Computed values

LDA run on InAl2P3 [P3m1], (11-20) surface, 6.0 Å film (remark: doubtful: it includes the strain energy of another functional's geometry) finished: surface energy = 0.98 J m⁻²
PBE+D4 run on SrCaSi [Pnma], (0 1 0) surface, 9.8 Å film (remark: doubtful: it includes the strain energy of another functional's geometry) finished: surface energy = 0.77 J m⁻²
LDA run on Fe₂GeSi [P2₁], (1 0 0) surface, 4.6 Å film (remark: doubtful: it includes the strain energy of another functional's geometry) finished: surface energy = 1.88 J m⁻²
r2SCAN run on Hg2Zn3S4Se [R3m], (11-20) surface, 5.9 Å film finished: surface energy = 0.35 J m⁻²
r2SCAN run on LuAuGe [P6₃mc], (112̄0) surface, 4.4 Å film (remark: doubtful: it includes the strain energy of another functional's geometry) finished: surface energy = 1.29 J m⁻²
r2SCAN run on AlNbO₄ [Pbcn], (0 1 0) surface, 16.9 Å film finished: surface energy = 1.26 J m⁻²
PET-OMAD-S (machine-learned potential) run on ScTaB₂ [Pmn2₁], (1 0 0) surface, 9.4 Å film finished: surface energy = 2.92 J m⁻²
PBE run on sudburyite (PdSb), (112̄0) surface, 8.1 Å film (remark: doubtful: it includes the strain energy of another functional's geometry) finished: surface energy = 0.70 J m⁻²
SevenNet-l3i5 (machine-learned potential) run on B2 ScAl [Pm-3m], (110) surface, 7.1 Å film finished: surface energy = 1.11 J m⁻²
PET-OMat-S (machine-learned potential) run on NiCuAl [I4mm], (1 0 0) surface, 7.3 Å film finished: surface energy = 1.92 J m⁻²
PBEsol run on wurtzite InN [P6₃mc], (112̄0) surface, 5.3 Å film finished: surface energy = 1.50 J m⁻²
r2SCAN+SOC run on PdSn [Pnma], (0 0 1) surface, 6.3 Å film (remark: doubtful: it includes the strain energy of another functional's geometry) finished: surface energy = 0.97 J m⁻²
revPBE run on Cs2SnBr2I4 [I4/mmm], (101) surface, 20.5 Å film (remark: doubtful: it includes the strain energy of another functional's geometry) finished: surface energy = 0.01 J m⁻²
PBE+D3 run on LaLuO₃ [P3m1], (112̄0) surface, 3.8 Å film finished: surface energy = 1.14 J m⁻²
revPBE run on V₂Al₅ [P4/mbm], (1 0 0) surface, 13.4 Å film (remark: doubtful: it includes the strain energy of another functional's geometry) finished: surface energy = 1.95 J m⁻²
LDA run on SnO₂ [P3₂21], (0001) surface, 8.3 Å film finished: surface energy = 0.85 J m⁻²